Lu3O4At (P4/mmm)
functional: PET-MAD-S 1.6 (machine-learned potential)
mean atomic volume: 17.3 A^3/atom

Al5GaN5As (P1), +2.4% biaxial strain in the (001) plane, other dimensions held
functional: r2SCAN
hole eff. mass (directional harmonic avg.): 0.751 mₑ
energy difference ΔE with respect to the unstrained lattice: 16.72 meV/atom
average in-plane stress (tensile positive): 8.742 GPa